Computed values

DFT-LDA predicts that ReFe9 [P-6m2, No. 187] has a density of states N(E) averaged over approximately EF ± 0.2 eV of 1.149 states/eV per atom. r2SCAN+SOC gives TaAs2 [P6222] a density of states N(E) averaged over approximately EF ± 0.2 eV of 0.496 states/eV per atom.